Simulation summary

ReTe2 in P-6m2; rVV10; average DOS within approximately ±0.2 eV of the Fermi level 0.872 states/eV per atom
ScNi4Pb in Cmmm; HSE03; average DOS within approximately ±0.2 eV of the Fermi level 0.642 states/eV per atom
Ir$_{3}$PtSi$_{4}$ in P4/mmm, #123; MS1; average DOS within approximately ±0.2 eV of the Fermi level 0.521 states/eV per atom
NiAs-type AlAs in P63/mmc; BEEF-vdW; average DOS within approximately ±0.2 eV of the Fermi level 0.198 states/eV per atom; average band velocity magnitude at E$_{F}$ 6.810 10⁵ m/s